Calculated properties

We ran HISS+SOC on the (11-20) facet of trigonal CsTiO6I [P312] (7.8 Å thick film) and found that its ionization potential is 9.26 eV.
We ran DFT (LDA) on the (110) facet of orthorhombic InGeI3 [Cmcm] (12.4 Å thick film) and found that its ionization potential is 5.84 eV.
We ran vdW-DF-cx on the (010) facet of monoclinic Y4N2STe2 [C2/m] (7.9 Å thick film) and found that its ionization potential is 4.08 eV.
We ran WC on the (010) facet of monoclinic Mg5CdS6 [C2/m] (5.5 Å thick film) and found that its ionization potential is 4.10 eV.
We ran DFT-r2SCAN on the (100) facet of orthorhombic Ba2CdSb2 [Cmc2_1] (4.9 Å thick film) and found that its ionization potential is 2.79 eV.
When the (110) facet of tetragonal ordered Mg0.5Hg0.5Te [I-42d] (13.7 Å thick film) is calculated with DFT (LDA), the ionization potential is 5.51 eV.
We ran r2SCAN+rVV10 on the (10-11) surface of MgCoO3 [R-3] (8.1 Å film) and found that its ionization potential is 5.05 eV.
We ran DFT-HSE06 on the (110) facet of monoclinic ordered FrBr0.4I0.6 [C2/m] (20.3 Å thick film) and found that its ionization potential is 5.80 eV.
We ran DFT-r2SCAN on the (101) facet of tetragonal Ra2TeH2 [I4/mmm] (8.5 Å thick film) and found that its ionization potential is 2.85 eV.
When a sheet of GeTe is calculated with DFT-r2SCAN (remark: doubtful), the ionization potential is 5.60 eV.
When the (100) facet of monoclinic Cs2Tl3Cl5 [C2/m] (20.0 Å thick film) is calculated with DFT-PBEsol, the ionization potential is 5.14 eV.
We ran r2SCAN+rVV10 on the (11-20) facet of trigonal BeZnTe2 [P3m1] (8.2 Å thick film) and found that its ionization potential is 5.65 eV.
When the (110) facet of tetragonal Ba2Se3 [I4_1md] (8.6 Å thick film) is calculated with DFT-PBEsol, the ionization potential is 4.53 eV.
We ran DFT-HSE06 on the (010) facet of orthorhombic SrNiF4 [Cmc2_1] (14.3 Å thick film) (remark: not the ground state) and found that its ionization potential is 7.77 eV.
We ran HSE12 on the (100) facet of orthorhombic PtSnS [Pca2_1] (9.2 Å thick film) (remark: doubtful: the k-points may have missed a band edge, or a crossing of bands) and found that its ionization potential is 5.02 eV.
When the (11-20) facet of hexagonal LiTaO2 [P6_3/mmc] (4.3 Å thick film) is calculated with TASK, the ionization potential is 2.92 eV.
We ran PBEsol+D3(BJ) on the (001) facet of monoclinic CaBi2O4 [C2/m] (18.3 Å thick film) and found that its ionization potential is 5.60 eV.
We ran DFT-HSE06 on the (100) facet of orthorhombic V2HfMoO8 [Cmm2] (9.8 Å thick film) and found that its ionization potential is 6.41 eV.
When the (001) facet of InRhO3 perovskite (10.5 Å thick film) is calculated with DFT-PBEsol, the ionization potential is 5.03 eV.
We ran HSE06+D3(BJ) on a sheet of rhombohedral zinc indium sulfide [R3m] (2-layer slab) (remark: doubtful: the k-points may have missed a band edge, or a crossing of bands) and found that its ionization potential is 3.62 eV.
When the Mg_Sn× defect (site 3 of 4) in a sheet of ordered Mg0.5Zn0.5Sn2O3 (36 atoms per supercell) is calculated with DFT-PBEsol (remark: doubtful), the ionization potential is 5.06 eV.
We ran DFT-PBEsol on the (001) facet of cubic YFeF6 [Fm-3m] (4.1 Å thick film) and found that its ionization potential is 6.02 eV.
We ran HISS+SOC on the (110) facet of cubic NaSrAs [F-43m] (10.1 Å thick film) and found that its ionization potential is 3.93 eV.
When the (11-20) facet of hexagonal calcium nitride chloride [P6_3/mmc] (3.6 Å thick film) is calculated with DFT-r2SCAN, the ionization potential is 2.77 eV.
When the (100) surface of LaBiO2Te [I4mm] (8.1 Å film) is calculated with r2SCAN+D4, the ionization potential is 4.02 eV.
When the (010) facet of orthorhombic lithium cyanide [Pnma] (9.1 Å thick film) is calculated with HSE12, the ionization potential is 9.17 eV.
When the (001) facet of tetragonal Li2Cu2TiS4 [I-42m] (5.6 Å thick film) is calculated with DFT-HSE06, the ionization potential is 4.90 eV.
We ran LAK on the (110) facet of monoclinic In2F3 [C2/m] (8.2 Å thick film) and found that its ionization potential is 5.31 eV.
When a neutral Se vacancy (next to 1 Ga and 2 In) in a sheet of InGa3Se3S (32-atom cell) is calculated with DFT-r2SCAN (remark: doubtful), the ionization potential is 5.72 eV.
When the (010) facet of monoclinic Cu2ZnSiO4 [C2/m] (5.6 Å thick film) is calculated with HSE12, the ionization potential is 6.24 eV.
We ran DFT-r2SCAN on the (100) facet of orthorhombic Rb2GeClBr3 [Immm] (10.3 Å thick film) and found that its ionization potential is 4.83 eV.
When a sheet of tetragonal LaOAt [P4/nmm] (2-layer slab) is calculated with LAK, the ionization potential is 6.09 eV.